Within a collision-limit estimate on ωB97M-V//PBE0-D3(BJ), the gas-phase reaction [AlMe2(OiPr)]2 → 2 AlMe2(OiPr) (remark: not checked against measurements) is found to have an upper bound on log10(k∞/s⁻¹) at 200 °C of -7.0, an upper bound on log10(k∞/s⁻¹) at 300 °C of -2.2 and an upper bound on log10(k∞/s⁻¹) at 400 °C of 1.1.
Within a collision-limit estimate on ωB97M(2)//PBE0-D3(BJ), the gas-phase reaction Zn(SiH3)Cl → ZnCl + SiH3 (remark: not checked against measurements) is found to have an upper bound on log10(k∞/s⁻¹) at 200 °C of -15.4, an upper bound on log10(k∞/s⁻¹) at 300 °C of -9.6 and an upper bound on log10(k∞/s⁻¹) at 400 °C of -5.6.
Within a collision-limit estimate on CCSD(T)//PBE0-D3(BJ), the gas-phase reaction GaCl2(NH2) → GaCl(NH2) + Cl (remark: not checked against measurements) is found to have an upper bound on log10(k∞/s⁻¹) at 200 °C of -29.5, an upper bound on log10(k∞/s⁻¹) at 300 °C of -21.3 and an upper bound on log10(k∞/s⁻¹) at 400 °C of -15.6.
the gas-phase reaction Co(CO)2(NO)(NMe3) → Co(CO)(NO)(NMe3) + CO was studied in a collision-limit estimate on r2SCAN-D4//PBE0-D3(BJ) (remark: not checked against measurements; the functionals disagree widely; the program warned about an electronic state), where its upper bound on log10(k∞/s⁻¹) at 200 °C equals -0.3, its upper bound on log10(k∞/s⁻¹) at 300 °C equals 3.0 and its upper bound on log10(k∞/s⁻¹) at 400 °C equals 5.3.
the gas-phase reaction SnCl2(OH)2 → SnCl(OH)2 + Cl was studied in a collision-limit estimate on ωB97M(2)//PBE0-D3(BJ) (remark: not checked against measurements), where its upper bound on log10(k∞/s⁻¹) at 200 °C equals -23.0, its upper bound on log10(k∞/s⁻¹) at 300 °C equals -16.1 and its upper bound on log10(k∞/s⁻¹) at 400 °C equals -11.2.
the gas-phase reaction TaF2Cl3 → TaF2Cl2 + Cl was studied in a collision-limit estimate on ωB97M(2)//PBE0-D3(BJ) (remark: not checked against measurements), where its upper bound on log10(k∞/s⁻¹) at 200 °C equals -25.4, its upper bound on log10(k∞/s⁻¹) at 300 °C equals -17.8 and its upper bound on log10(k∞/s⁻¹) at 400 °C equals -12.6.
Within a collision-limit estimate on r2SCAN-D4//PBE0-D3(BJ), the gas-phase reaction [BaF2]2 → 2 BaF2 (remark: not checked against measurements) is found to have an upper bound on log10(k∞/s⁻¹) at 200 °C of -6.6, an upper bound on log10(k∞/s⁻¹) at 300 °C of -2.3 and an upper bound on log10(k∞/s⁻¹) at 400 °C of 0.7.
Within a collision-limit estimate on ωB97M(2)//PBE0-D3(BJ), the gas-phase reaction ZnHCl → ZnH + Cl (remark: not checked against measurements) is found to have an upper bound on log10(k∞/s⁻¹) at 200 °C of -33.7, an upper bound on log10(k∞/s⁻¹) at 300 °C of -25.0 and an upper bound on log10(k∞/s⁻¹) at 400 °C of -18.9.
the gas-phase reaction MoO2Cl2 → MoO2Cl + Cl was studied in a collision-limit estimate on ωB97M-V//PBE0-D3(BJ) (remark: not checked against measurements), where its upper bound on log10(k∞/s⁻¹) at 200 °C equals -26.8, its upper bound on log10(k∞/s⁻¹) at 300 °C equals -19.1 and its upper bound on log10(k∞/s⁻¹) at 400 °C equals -13.7.
the gas-phase reaction PbI3 → PbI2 + I was studied in a collision-limit estimate on ωB97M(2)//PBE0-D3(BJ) (remark: not checked against measurements), where its upper bound on log10(k∞/s⁻¹) at 200 °C equals 10.4, its upper bound on log10(k∞/s⁻¹) at 300 °C equals 11.4 and its upper bound on log10(k∞/s⁻¹) at 400 °C equals 12.1.
Within a collision-limit estimate on CCSD(T)//PBE0-D3(BJ), the gas-phase reaction ZnHMe → ZnMe + H (remark: not checked against measurements) is found to have an upper bound on log10(k∞/s⁻¹) at 200 °C of -21.0, an upper bound on log10(k∞/s⁻¹) at 300 °C of -14.4 and an upper bound on log10(k∞/s⁻¹) at 400 °C of -9.8.
Within a collision-limit estimate on CCSD(T)//PBE0-D3(BJ), the gas-phase reaction AlMe3(PH3) → AlMe3 + PH3 (remark: not checked against measurements) is found to have an upper bound on log10(k∞/s⁻¹) at 200 °C of 12.9.
the gas-phase reaction Mo(C6H6)2 → Mo(C6H6) + C6H6 was studied in a collision-limit estimate on CCSD(T)//PBE0-D3(BJ) (remark: not checked against measurements), where its upper bound on log10(k∞/s⁻¹) at 200 °C equals -21.0, its upper bound on log10(k∞/s⁻¹) at 300 °C equals -14.0 and its upper bound on log10(k∞/s⁻¹) at 400 °C equals -9.1.
the gas-phase reaction TeH(NEtMe) → TeH + NEtMe was studied in a collision-limit estimate on PBE0-D3(BJ) (remark: not checked against measurements; spin-orbit coupling is treated only roughly), where its upper bound on log10(k∞/s⁻¹) at 200 °C equals 0.7, its upper bound on log10(k∞/s⁻¹) at 300 °C equals 3.6 and its upper bound on log10(k∞/s⁻¹) at 400 °C equals 5.7.
the gas-phase reaction Sn(NH2)(NMe2)3 → Sn(NH2)(NMe2)2 + NMe2 was studied in a collision-limit estimate on r2SCAN-D4//PBE0-D3(BJ) (remark: not checked against measurements), where its upper bound on log10(k∞/s⁻¹) at 200 °C equals -0.3, its upper bound on log10(k∞/s⁻¹) at 300 °C equals 3.3 and its upper bound on log10(k∞/s⁻¹) at 400 °C equals 5.8.
Within a collision-limit estimate on ωB97M-V//PBE0-D3(BJ), the gas-phase reaction [FeCl2]2 → 2 FeCl2 (remark: not checked against measurements; spin-contaminated; a ground state's spin is unsure) is found to have an upper bound on log10(k∞/s⁻¹) at 200 °C of 2.4, an upper bound on log10(k∞/s⁻¹) at 300 °C of 5.2 and an upper bound on log10(k∞/s⁻¹) at 400 °C of 7.1.